HfZrO4 (Pc, No. 7), Al_Hf-W_Hf, polar orthorhombic phase, Hf and Zr in alternate (001) planes, charge -1, spin 1, about C1 symmetry, nucleus: O with 1 W at 2.09 Å, 2 Zr at 2.14 to 2.29 Å and 1 Hf at 2.25 Å, 2.09 Å from the atom with the most spin
functional: PBEsol on HSE06 geometries
remark: the sign means little, as η is near 1
e²qQ/h for ¹⁷O: 1.49 MHz

amorphous In-Ga oxide (In:Ga = 1:2), O atom (of a hydroxyl; neighbours Ga at 1.95 Å (which has 5 O), Ga at 2.06 Å (5 O), In at 2.39 Å (6 O); H at 0.973 Å; 0.97 Å from the defect) at interstitial H (charge +1; as a hydroxyl; nearest metals Ga at 2.3 Å, Ga at 2.4 Å, In at 2.8 Å, Ga at 3.0 Å and Ga at 3.0 Å)
functional: r2SCAN
remark: such values missed their lab check; a learned potential made the glass
C_Q(¹⁷O): 6.55 MHz
η_Q: 0.78

reaction Cu(P(CH3)3)(Cp)* → Cu(cyclo[CCHCHCHCH])(P(CH3)3)* + H* on Al-terminated θ-CuAl2(001) precovered with 2.7 CH3CH(CH2)CH3 per nm², slab area 1.83 × 10⁻¹⁴ cm² per cell
functional: harmonic transition-state theory on r²SCAN+rVV10//rev-vdW-DF2
remark: the same calculation in rev-vdW-DF2 missed its lab check on clean surfaces' barriers; the surface itself rearranges; a bond is so stretched that an adsorbate may be little more than its pieces; the layer rearranges into a higher form than its reference, and a lower one may exist; the barrier may be far too high, as the path may not begin at the reactant's lowest pose; the search may have missed a lower arrangement of the layer; may be too fast, as any rise to the separated fragments isn't counted
log10 of the forward rate constant in s⁻¹ at 200 °C: 5.8
log10 of the forward rate constant in s⁻¹ at 300 °C: 7.4
log10 of the forward rate constant in s⁻¹ at 400 °C: 8.6

TS of the protolysis Nb(OH)Cl4(g) + H2O(g) → Nb(OH)2Cl3(g) + HCl(g), on the S = 0 spin surface
functional: ωB97X-D3(BJ)
Nb-Cl distance (breaking bond): 2.80 Å
MBO of the breaking Nb–Cl bond: 0.45
H-O distance (breaking bond): 1.42 Å
MBO of the breaking H–O bond: 0.24
Nb-O distance (forming bond): 2.02 Å
Mayer bond order of the forming Nb-O bond: 0.78

OH adsorbed on AlN(10-10), with one OH on each top Al and one H on each top N, adsorbed without dissociation, 1.08/nm²
functional: rev-vdW-DF2//r²SCAN+rVV10
remark: not checked against measurements; the surface is metastable, as it has a lower form; at best metastable, as a reacted form is lower in r2SCAN+rVV10; a bond of the surface opens
adsorbate binding energy E_b (more negative = stronger binding): -0.75 eV

Ru (P6_3/mmc, No. 194), substitutional-interstitial Ti-H pair (Ti on the Ru site), supercell with 96 lattice sites
functional: r2SCAN
pair separation r(Ti–H) for the most stable structure identified: 1.98 Å

interstitially incorporated Ta in amorphous Ta40W35Si25, largest interstitial voids as initial sites, relaxed, arithmetic mean over sites
functional: PBEsol on r²SCAN geometries
remark: the same calculation in r2SCAN missed its lab check; a learned potential made the glass; other atoms move most in some hops; some hops don't start from their lowest state; the glass settled further at some sites; single hops understate the barrier to diffusion
lowest single-hop migration barrier: 1.47 eV

In-Ga-O in the amorphous phase (In:Ga at. ratio 1:5), O atom (bonded to 3 Ga; 3.02 Å from the defect) at an O vacancy (charge 0; the missing O was bonded to 3 Ga; nearest metals Ga at 1.5 Å, Ga at 1.8 Å, Ga at 2.4 Å, Ga at 2.9 Å and In at 3.6 Å)
functional: HSE06 on r²SCAN geometries
remark: such values missed their lab check; a learned potential made the glass
C_Q(¹⁷O): 5.05 MHz

ordered In$_{0.25}$Al$_{0.75}$P (P$\bar{4}$3m, no. 215), Er atom occupying an In lattice site, atomically ordered alloy, each species in equilibrium with its pure elemental phase
functional: HSE06
remark: the guest's 4f shell is frozen; not checked against measurements
E_form (E_F at midgap): -0.93 eV
lowest-formation-energy charge state at midgap: 0.00 e
defect formation energy of the 0 charge state for E_F at the valence band edge: -0.93 eV

monoclinic HfO2 (P2_1/c, No. 14), Ca_Hf-N_O, charge +2, spin 1/2, on the O site with 3 Hf at a mean 2.08 Å, about C1 symmetry, nucleus: O with 3 Hf at 2.05 to 2.12 Å, 2.59 Å from the atom with the most spin
functional: HSE06
PAW-sphere p spin population of the atom: 0.017 electrons

hydroxylated monoclinic ZrO2(-111) with 4.5 μ-OH per nm², after adsorbing 3.0 HCl/nm², removal of one surface atom as H2O(g), periodic surface cell, 1.33 nm² in area
functional: HSE06//r²SCAN+rVV10
remark: not checked against measurements; a rebuilt layer, which a real surface needn't reach; an upper bound
energy of removal at the most favourable site found, using surface ligands where any are needed: 1.07 eV

orthorhombic (Pca2_1) HfO2(001) ferroelectric capacitor with Pd(111) electrodes at zero bias, 8 cation layers, mismatch taken up by straining the fcc Pd, abrupt interfaces, no domain walls, P = 0 taken at cubic fluorite
functional: RPBE on r²SCAN+rVV10 geometries
remark: not checked against measurements; the electrode is strained by up to 5.3%; an electrode reconstructed
out-of-plane electric field in the film (negative when opposite to the polarization): 4.0 MV/cm

1st TS of Ti-O scission in TiO2 wet etching (etchant HF, water solvent, cluster model Ti(OH)F2-OTi(OH)3), 3 further explicit waters, etchant at 1 mol/L, a path on which the metal first binds the new group; at this point: Ti-F forms and H transfer
functional: B3LYP-D4/C-PCM
Ti-O bond distance (bond to the leaving group): 1.998 Å
imaginary frequency magnitude: 136 1/cm
Ti-F distance (forming bond): 2.399 Å
angle between the forming bond and the leaving-group bond: 85 deg

adsorbate-free β-Si3N4(0001), surface Si atom (bonded to 3 N, and to O of the adsorbate; 0.3 Å below the adsorbate-free surface's top heavy atom; Si-N 1.70 to 1.78 Å, Si-adsorbate O 1.71 Å) beside intact adsorbed hexafluoroacetylacetone (enol), θ = 0.67 nm⁻²
functional: HSE06 ΔSCF on r²SCAN+rVV10 geometries
remark: its lab check passed, but had no case like this; the surface is metastable, as it has a lower form; at best metastable, as a reacted form is lower
Si 2p3/2 BE (vs. E_vac of the adsorbate-free surface, one-point calibration to experiment): 108.02 eV
ΔE_B(Si 2p3/2) relative to the substrate line: 1.21 eV

amorphous Ga2O3, Ga atom (bonded to 4 O; 3.27 Å from the defect) at an O vacancy (charge +2; the missing O was bonded to 3 Ga; nearest metals Ga at 1.6 Å, Ga at 2.5 Å, Ga at 2.7 Å, Ga at 3.2 Å and Ga at 3.3 Å)
functional: HSE06 on r²SCAN geometries
remark: such values missed their lab check; a learned potential made the glass
⁷¹Ga quadrupole coupling constant (C_Q): -14.8 MHz

Mo(N(CH3)2)4/HCOOH thermal ALD process for Mo on Mo(321), doses: 10 Pa for 2 s then 100 Pa for 10 s, with 5 s purges
functional: a mean-field microkinetic model on RPBE//rev-vdW-DF2 (worse than guessing on published processes)
remark: this model missed its lab check; every site acts as a step edge in the model; the model has no sink for the precursor's carbon, so any that stays limits growth; saturation is unsure, as dense layers rebuild the surface; no growth of Mo, with solid C favoured; that may be false, as this functional puts deposition too far uphill
net Mo deposition per ALD cycle at 200 °C: 0.00 atoms/nm²

substitutional Se on the site of a threefold N with three Ga neighbours, near an interface of Si3N4 on polar Al0.25Ga0.75N, Si3N4/Al0.25Ga0.75N interface 2, nitrogen-polar (000-1) orientation of the Al0.25Ga0.75N, 1.0 Å into the Al0.25Ga0.75N
functional: HSE06
remark: one site in one model
total spin magnetic moment (q = +1): 1 Bohr magnetons
nearest-neighbour distance of the Se atom (Se–Ga), q = +1: 2.320 Å
atomic charge of Se in the intrinsic atomic orbital basis, charge state +1: 0.03 e
Hirshfeld spin moment of the N atom carrying the most spin, charge state +1: 0.55 Bohr magnetons

alpha-quartz SiO2, Mg_Si-Cu_i, charge +2, spin 3/2, about C1 symmetry, nucleus: O with 1 Si at 1.68 Å and 1 Mg at 1.95 Å, with the most spin
functional: PBEsol on HSE06 geometries
isotropic hyperfine interaction with the oxygen-17 nucleus: -6.51 MHz
¹⁷O anisotropic hfi parameter (A∥ − a)/2: -31.0 MHz
e²qQ/h for ¹⁷O: -9.71 MHz
∫(ρ↑ − ρ↓) dV over the atom's Voronoi cell: 0.630 electrons

organosilicate glass (SiCOH) with CH3/Si = 1 (Si22C22O33H66 model), reaction Si-CH3 + HBr → Si-Br + CH4 of one molecule with one Si-CH3 bond, at one 1.84 Å bond picked as typical, with the attacked Si bonded to O at 1.63, O at 1.63, O at 1.63 and C at 1.84 Å, and the leaving C to 3 H and 1 Si at angles of 111°, 111° and 111° to the bond, at the transition state
functional: r²SCAN+rVV10
remark: the glass is a bond-switching model
q_Bader(attacked Si): 3.15 e
atoms-in-molecules (AIM) net charge of the leaving carbon: -0.27 e
Bader charge on the Br atom of the molecule: -0.70 e
QTAIM charge of the transferred H atom: -0.05 e

amorphous In-Ga-Zn oxide (In:Ga:Zn = 1:1:2), O atom (bonded to 1 In and 3 Zn at 1.96 to 2.27 Å), defect-free, quenched sample 7
functional: HSE06 on r²SCAN geometries
remark: such values missed their lab check; a learned potential made the glass
C_Q(¹⁷O): -2.05 MHz

W(001)/Hf0.5Zr0.5O2 (orthorhombic)/W(001) + 6.0 O/nm², O atom (bonded to 2 Zr at 2.02 to 2.20 Å and 1 W at 2.09 Å; 2.4 Å from the defect's centre; 1.8 Å into the orthorhombic Hf0.5Zr0.5O2 from the electrode's outer plane that the polarization points towards) at F on O's site (2.4 Å into the orthorhombic Hf0.5Zr0.5O2 from the electrode's outer plane that the polarization points towards) in a stack
functional: r²SCAN ΔSCF
remark: atoms' shifts narrowly missed their lab check; one small model of the interface; the stack has a lower, rebuilt form; the oxide's binding energies are probably too high
O 1s XPS peak position in binding energy (E_F = 0, calibrated to one measured peak): 530.28 eV

Ge(110):H with one H per top Ge, etch step (*Ge)(*GeH)2GeBr + Br2(g) → (*Ge)(*GeH)GeBr2 + *GeHBr (Br2 breaking the Ge-Ge chain bond), periodic surface cell, 1.36 nm² in area
functional: HSE06-D3(BJ)//r²SCAN+rVV10
remark: not checked against measurements; a ligand bridges two atoms, which the equation doesn't show; other bonds change too
energy change from the separated reactants to the product: 0.08 eV

InGaZnO4 with an amorphous structure, O atom (bonded to 2 In, 1 Ga and 1 Zn; 3.52 Å from the defect) at an O vacancy holding one H (charge -1; as H on metal; the missing O was bonded to 1 Ga and 3 Zn; nearest metals Zn at 1.6 Å, Zn at 1.8 Å, Ga at 1.9 Å, Zn at 2.0 Å and In at 3.4 Å)
functional: r2SCAN
remark: such values missed their lab check; a learned potential made the glass; metals trap two of the electrons, and in HSE06 such forms are almost never as stable as charge +1
C_Q(¹⁷O): 2.98 MHz
η_Q: 0.27

amorphous Ga-Zn oxide (Ga:Zn = 2:1), Ga atom (bonded to 5 O; 3.67 Å from the defect) at an O vacancy (charge +2; the missing O was bonded to 2 Ga and 1 Zn; nearest metals Ga at 2.0 Å, Ga at 2.3 Å, Zn at 2.5 Å, Ga at 3.1 Å and Ga at 3.4 Å)
functional: LAK on r²SCAN geometries
remark: such values missed their lab check; a learned potential made the glass; includes a lasting rearrangement of the glass
⁷¹Ga quadrupole coupling constant (C_Q): -11.1 MHz